Q: What does scalar-relativistic Hartree-Fock give for a two-atom system of uncharged Sc and Rh in free space (lowest state found, head-on (180° c.m. scattering), c.m. energies) (remark: not checked against measurements)?
A: The minimum interatomic separation R_min in a collision at 3000 eV is 0.4029 Å.

Task: estimate the r²SCAN+rVV10 result for a free-standing cubic (P-43m) ZrO2(111) slab with 5 cation layers (at +1.5% biaxial strain, bare, held to its symmetry) (remark: not checked against measurements; keeps its phase only while its symmetry is held).
Answer: mean Bader charge of the cations in cation layer 1 from the higher-vacuum-level face 2.67 e, mean Bader charge of the cations in cation layer 2 from the higher-vacuum-level face 2.70 e, mean Bader charge of the cations in cation layer 3 from the higher-vacuum-level face 2.70 e, mean Bader charge of the cations in cation layer 4 from the higher-vacuum-level face 2.70 e and mean Bader charge of the cations in cation layer 5 from the higher-vacuum-level face 2.67 e

Task: estimate the LAK on r²SCAN geometries result for a Zn atom (bonded to 4 O; 2.58 Å from the defect) at an O vacancy holding two H (charge +2; as one H on metal and a hydroxyl; the missing O was bonded to 4 In; nearest metals In at 2.0 Å, In at 2.1 Å, In at 2.4 Å, In at 2.6 Å and In at 3.5 Å) in amorphous InZnO_x (In/Zn = 1/1) (remark: such values missed their lab check; a learned potential made the glass).
Answer: C_Q (e²qQ/h) of ⁶⁷Zn -21.7 MHz

Task: estimate the r2SCAN result for W in Im-3m (under uniaxial compression along [111], all other stress components relaxed) (remark: past the first instability in r2SCAN).
Answer: d(W–W) of the most stretched bond at a compressive strain of 18% 2.832 Å, d(W–W) of the most stretched bond at a compressive strain of 20% 2.850 Å, d(W–W) of the most stretched bond at a compressive strain of 22% 2.876 Å, d(W–W) of the most stretched bond at a compressive strain of 24% 2.896 Å, d(W–W) of the most stretched bond at a compressive strain of 26% 2.915 Å and d(W–W) of the most stretched bond at a compressive strain of 28% 2.942 Å

Q: What does HSE06 on r²SCAN geometries give for an O atom (bonded to 1 In, 1 Ga and 1 Zn; 3.78 Å from the defect) at an O vacancy (charge +2; the missing O was bonded to 1 In, 2 Ga and 1 Zn; nearest metals Ga at 2.1 Å, Ga at 2.2 Å, In at 2.7 Å, Ga at 3.0 Å and Zn at 3.1 Å) in amorphous In-Ga-Zn-O (In:Ga:Zn = 2:1:1) (remark: such values missed their lab check; a learned potential made the glass; includes a lasting rearrangement of the glass)?
A: The ¹⁷O quadrupolar coupling constant C_Q is 4.91 MHz.

Q: What does rev-vdW-DF2 give for chain-C6 adsorbed on Al-terminated Al3Ta(110) (chain-C6: a chain of bare carbon atoms)?
A: The adsorption-induced work function shift Δφ for a surface area of 1.4 nm² per adsorbate is 0.28 eV and the maximum harmonic vibrational wavenumber of the adsorbate is 1616 1/cm.

Task: estimate the PBEsol result for the band of the bend of OH bonded to Si (the lower in wavenumber of 2 such; one mode per cell) at the reacting site before the step O-H* + SiPh(OMe)3 → O-SiPh(OMe)2* + MeOH on α-cristobalite SiO2(101) surface with 4.9 single silanol groups per nm² (lateral cell size 1.6 nm²) (remark: not checked against measurements; rough, from few k-points).
Answer: IR intensity per cell summed over both in-plane directions 73 km/mol

Q: What does r²SCAN+rVV10 give for the removal of one surface atom as Ru(g) on Br-covered Ru(0001) at a coverage of 4.0 Br atoms/nm², starting from the clean surface (lateral cell area of 0.76 nm²) (remark: not checked against measurements; an upper bound)?
A: The energy of removal at the most favourable site found, using surface ligands where any are needed is 8.21 eV.

Task: estimate the r2SCAN result for GaN:Ge (P6₃mc) with [Ge] = 9.2×10²⁰ cm⁻³ (2.08% of Ga sites) (periodic neutral impurities, r2SCAN lattice of the undoped host, spin-orbit coupling neglected) (remark: the same calculation in HSE06 missed its lab check).
Answer: EF − EV 3.449 eV, doping-induced increase in optical bandgap 1.280 eV, electron conductivity effective mass 0.421 m₀ and bare free-carrier plasmon energy 1.73 eV

Task: estimate the scalar-relativistic LDA result for a two-atom system of uncharged Se and Hg in free space (lowest state found, head-on (180° c.m. scattering), c.m. energies) (remark: not checked against measurements).
Answer: minimum interatomic separation R_min in a collision at 1000 eV 0.696 Å and minimum interatomic separation R_min in a collision at 3000 eV 0.511 Å

Task: estimate the r²SCAN on r²SCAN+rVV10 geometries result for intact adsorbed Hf(NMe2)4 on bare CoSi2(111), ending in a Si-Co-Si trilayer (coverage 0.91 per nm²).
Answer: post-adsorption work function φ 3.31 eV

Q: What does ωB97M-V/SMD//B3LYP-D4 give for the reaction of the OH⁻ anion with SiH(OH)2–GeH3 (model compound for SiGe) that cleaves the Si–Ge linkage in water (1 M etchant, 3 more waters treated explicitly, associative channel) (remark: this method missed its lab check; ωB97M-V's barriers for Ge and SiGe are far above those from measured etch rates)?
A: The gas-phase electronic contribution to the activation free energy at 25 °C is 41.8 kJ mol⁻¹, the continuum solvation contribution to the Gibbs energy of activation at 25 °C is 7.1 kJ mol⁻¹, the zero-point component ΔE_ZPE of the Gibbs activation energy at 25 °C is -3.9 kJ mol⁻¹, the thermal enthalpy part of the Gibbs energy barrier at 25 °C is -1.5 kJ mol⁻¹ and the entropic barrier −TΔS‡ at 25 °C is 1.7 kJ mol⁻¹.

Task: estimate the PBEsol result for interstitial Cu in wurtzite GaN in P63mc (charge +1).
Answer: Cu-N bond length (3 nearest N atoms) 1.99 Å, radial force constant kr between Cu and each of its 3 nearest N neighbours 6.5 eV/Å², Cu-Ga bond length (3 nearest Ga atoms) 2.36 Å, radial force constant kr between Cu and each of its 3 nearest Ga neighbours 5.6 eV/Å², Cu–Ga distance (4th to 6th nearest Ga atoms) 2.39 Å and bond-stretching force constant k between Cu and its 4th through 6th closest Ga atoms 4.8 eV/Å²

Task: estimate the HSE06 on r²SCAN geometries result for the vacancy Frank partial in InP in F-43m (Burgers vector b = 1/3⟨111⟩, dislocation line ∥ ⟨110⟩, stacking fault plane (111), most stable core found, periodic dipole array, core–core distance 18 Å) (remark: this method missed its lab check).
Answer: HOMO position above bulk Ev, both cores considered, bulk bandgap 1.36 eV 0.13 eV and E_LUMO − E_VBM(bulk), lowest over both cores (bulk Eg = 1.36 eV) 1.36 eV

Q: What does transition-state theory on CCSD(T)//PBE0-D3(BJ) give for the gas-phase reaction ZnCl(NHEt) → ZnHCl + HN=CHMe (remark: not checked against measurements)?
A: The log10 k_uni (s⁻¹) in the high-pressure limit at 200 °C is -6.2, the log10 k_uni (s⁻¹) in the high-pressure limit at 300 °C is -2.8 and the log10 k_uni (s⁻¹) in the high-pressure limit at 400 °C is -0.5.

Q: What does HSE06 give for HfO2 (polar orthorhombic Pca2₁) doped with Bi on 12.5% of the cation sublattice and charge-balanced by vacancies on 3.12% of O sites (σ = 0, Hf28Bi4O62 SQS (one configuration), monodomain, direction 1 = longest axis, direction 3 = +P defined from the fluorite structure) (remark: not checked against measurements)?
A: The second-order elastic constant C11 is 246 GPa, the second-order elastic constant C22 is 340 GPa, the second-order elastic constant C33 is 335 GPa, the second-order elastic constant C23 is 116 GPa, the second-order elastic constant C13 is 68 GPa and the second-order elastic constant C12 is 109 GPa.